Simulation summary

1. solid Tl(acac), molecular crystal, space group Iba2, 4 formula units per primitive cell: rev-vdW-DF2 mean Tl-O bond length 2.548 Å, shortest intermolecular C-H contact 2.59 Å, shortest intermolecular H-H contact 2.20 Å, shortest intermolecular C-C contact 3.43 Å, shortest intermolecular Tl-Tl contact 3.77 Å